formula; case; method; remark; result
Cl interstitial in 2:1:2 (In:Ga:Zn) amorphous In-Ga-Zn oxide; at a site where it rests at charge -1 as a chloride ion, with Cl bonded to Zn at 2.57 Å, Ga at 2.60 Å, Zn at 2.63 Å, In at 2.66 Å, In at 2.98 Å, Fermi level at the conduction band minimum, against ½Cl2; DD-PBE0; "a learned potential made the glass; not checked against measurements; one site in one model"; formation energy (charge -1) -0.80 eV
zinc on the aluminum site near the interface of a-Al₂O₃ on a-InGaZnO₄; 1.3 Å into the amorphous Al2O3 from interface 2, at a site bonded to 4 O, Fermi level at the VBM of amorphous InGaZnO4, against hcp Zn and fcc Al; r²SCAN; "one site in one model; not checked against measurements"; "formation energy (charge 0) 5.94 eV; formation energy (charge -1) 6.37 eV"